Simulation summary

Q: What does PBEsol give for Pd$_{2}$Ag$_{7}$ [P$\bar{6}$2m]?
A: The density of states within about 0.4 eV of the Fermi level is 0.325 states/eV per atom.

Task: estimate the HSE06 result for a Hf$_{Ca}$ center (6-fold site) in Ca$_{3}$Zn [Cmcm] (1 out of 18).
Answer: density of states within about 0.4 eV of the Fermi level 0.803 states/eV per atom

Task: estimate the WC result for a neutral V$_{Ta}$ center (site 1 of 2) in ZrTa$_{3}$C$_{4}$ [I4/mmm] (40-atom host supercell).
Answer: density of states within about 0.4 eV of the Fermi level 0.266 states/eV per atom

Q: What does HSE06 give for a neutral Mo vacancy in ZrWMo2S8 [P-6m2] (36-atom cell)?
A: The density of states within about 0.4 eV of the Fermi level is 0.110 states/eV per atom.

Task: estimate the SG4 result for Ag$_{3}$GeTe$_{4}$ [Pmn2$_{1}$].
Answer: density of states within about 0.4 eV of the Fermi level 0.498 states/eV per atom

Q: What does HSE06+D3(BJ) give for a Sb$_{S}$ center (next to 2 Sn and 1 Zr) in ordered Zr$_{0.5}$Ti$_{0.5}$SnS$_{4}$ [P2/m] (1 out of 16)?
A: The density of states within about 0.4 eV of the Fermi level is 0.174 states/eV per atom.

Q: What does vdW-DF3-opt1 give for a Sn$_{Ge}$ center (site 2 of 5) in Ge$_{5}$Si$_{2}$C$_{9}$ [P1] (1 out of 15)?
A: The density of states within about 0.4 eV of the Fermi level is 0.159 states/eV per atom.

Task: estimate the HSE06 result for a Cr$_{Cu}$ center (site 1 of 2) in Cu$_{3}$SbS$_{4}$ [Pmn2$_{1}$] (1 out of 12) (remark: doubtful: the cell isn't fully relaxed).
Answer: density of states within about 0.4 eV of the Fermi level 0.114 states/eV per atom

Task: estimate the r2SCAN result for Ta2CrPd9 [P4/mmm].
Answer: density of states within about 0.4 eV of the Fermi level 0.386 states/eV per atom, spin polarisation near the Fermi level 40.93 % and largest spin moment on one atom 3.821 μB

Task: estimate the PBEsol result for a Se$_{N}$ center (site 3 of 4) in Hf$_{5}$Zr$_{2}$C$_{3}$N$_{4}$ [Cm] (1 out of 12).
Answer: density of states within about 0.4 eV of the Fermi level 0.254 states/eV per atom

Task: estimate the r2SCAN result for In substituting for Sn (site 1 of 2) in YRu4Sn6 [I-42m] (1 in 18).
Answer: density of states within about 0.4 eV of the Fermi level 0.632 states/eV per atom

Q: What does r2SCAN give for a Cd$_{Tl}$ center in Tl$_{2}$TcF$_{6}$ [P$\bar{3}$m1] (1 out of 6) (remark: doubtful: the average over energy may be far from the value at the Fermi level itself, and can even change the other way)?
A: The density of states within about 0.4 eV of the Fermi level is 0.913 states/eV per atom.

Task: estimate the r2SCAN+rVV10 result for a Sb$_{Se}$ center (site 7 of 8) in ordered TaW$_{0.5}$Mo$_{0.5}$Se$_{4}$ [P1] (1 out of 16) (remark: doubtful: the cells may differ in a second way, such as a distortion that only some of them made, so their differences needn't come from the stated change).
Answer: density of states within about 0.4 eV of the Fermi level 0.447 states/eV per atom

Q: What does r2SCAN give for a Cd$_{Si}$ center in Y$_{5}$Si$_{3}$ [P6$_{3}$/mcm] (8.33% Cd substitution)?
A: The density of states within about 0.4 eV of the Fermi level is 0.631 states/eV per atom.

Q: What does r2SCAN+D3(BJ) give for a Na$_{Ge}$ center in Sc$_{5}$Ge$_{3}$ [P6$_{3}$/mcm] (1 out of 12)?
A: The density of states within about 0.4 eV of the Fermi level is 0.684 states/eV per atom.

Q: What does r2SCAN give for Na substituting for Hf in HfZrTa4 [F-43m] (1 in 4)?
A: The density of states within about 0.4 eV of the Fermi level is 1.285 states/eV per atom.

Task: estimate the HSE06 result for V$_{2}$MoRu [P4/mmm].
Answer: density of states within about 0.4 eV of the Fermi level 0.374 states/eV per atom

Task: estimate the HSE06 result for a neutral Ag$_{Pd}$ center in Pd$_{3}$Au$_{3}$Ag [P6$_{3}$/m] (28-atom host supercell) (remark: doubtful: the average over energy may be far from the value at the Fermi level itself, and can even change the other way).
Answer: density of states within about 0.4 eV of the Fermi level 0.258 states/eV per atom

Task: estimate the r2SCAN result for a Ga$_{Co}$ center in Co$_{4}$Pt$_{5}$Ni$_{4}$ [P$\bar{1}$] (1 out of 8).
Answer: density of states within about 0.4 eV of the Fermi level 0.826 states/eV per atom, spin polarisation near the Fermi level -59.68 %, net spin moment of the cell 22.98 μB and largest spin moment on one atom 2.102 μB

Task: estimate the PBEsol result for SrAu$_{2}$Ge$_{2}$ [Cmme].
Answer: density of states within about 0.4 eV of the Fermi level 0.393 states/eV per atom

Task: estimate the r2SCAN result for Ta5VCN5 [P3m1].
Answer: density of states within about 0.4 eV of the Fermi level 0.284 states/eV per atom

Task: estimate the r2SCAN-L result for Sr$_{2}$Au$_{2}$Bi [P4/mbm].
Answer: density of states within about 0.4 eV of the Fermi level 0.526 states/eV per atom

Task: estimate the MS-PBEl result for a neutral Vac$_{Se}$ center (next to 1 Mo and 2 V) in WMo$_{2}$VSe$_{8}$ [Pmm2] (24-atom host supercell).
Answer: density of states within about 0.4 eV of the Fermi level 0.241 states/eV per atom, spin polarisation near the Fermi level 18.74 %, net spin moment of the cell 2.012 μB and largest spin moment on one atom 1.215 μB

Task: estimate the PBEsol result for a neutral H$_{i}$ center in PtNi$_{6}$Ge [P$\bar{6}$m2] (24-atom host supercell).
Answer: density of states within about 0.4 eV of the Fermi level 1.402 states/eV per atom, spin polarisation near the Fermi level -15.21 % and largest spin moment on one atom 0.261 μB

Task: estimate the PBEsol result for a neutral Sb$_{Ag}$ center in BaPdAgSb$_{2}$ [P4/nmm] (30-atom host supercell).
Answer: density of states within about 0.4 eV of the Fermi level 0.364 states/eV per atom

Q: What does HSE06+D3(BJ) give for Hf2ZrTaS8 [Cm]?
A: The density of states within about 0.4 eV of the Fermi level is 0.210 states/eV per atom.

Q: What does PBEsol give for LaPdCuZn [R3m]?
A: The density of states within about 0.4 eV of the Fermi level is 0.594 states/eV per atom.

Q: What does HSE06 give for an O$_{N}$ center (site 4 of 5) in In$_{3}$Ga$_{3}$N$_{5}$As [Cm] (1 out of 15)?
A: The density of states within about 0.4 eV of the Fermi level is 0.039 states/eV per atom.

Q: What does r2SCAN+D3(BJ)-ATM give for ordered PtSSe$_{0.75}$Te$_{0.25}$ [Pm]?
A: The density of states within about 0.4 eV of the Fermi level is 0.166 states/eV per atom.

Task: estimate the LDA result for a neutral Tl-on-Bi antisite (site 2 of 3) in Cs4TlBi3 [Pmm2] (32-atom cell).
Answer: density of states within about 0.4 eV of the Fermi level 0.478 states/eV per atom

Q: What does MS-B86bl give for a neutral B interstitial in V2Pt3 [I4/mmm] (25-atom cell)?
A: The density of states within about 0.4 eV of the Fermi level is 0.740 states/eV per atom.

Task: estimate the HISS result for a neutral V$_{Y}$ center (site 1 of 2) in Y$_{3}$Au$_{7}$Ga$_{4}$ [P$\bar{1}$] (28-atom host supercell).
Answer: density of states within about 0.4 eV of the Fermi level 0.363 states/eV per atom